First-principles data

compound; space group; system; theory; computed lowest direct bandgap [eV]
Mg5ZnO6; C2/m, #12; under uniaxial strain of -3.6% in the [100] direction; HSE06@PBE; 5.884
lead(II) oxide; -; two-dimensional crystal; GLLB-SC; 5.071
Cs6OBr4; R-3c, #167; (0001)-plane biaxial strain: +1.6%; HSE06+D3(BJ); 2.846
ordered Ga0.5Al0.5N; R3m, #160; [11-20]–[1-100] shear strain: +6.75%; PBE0@PBE; 4.371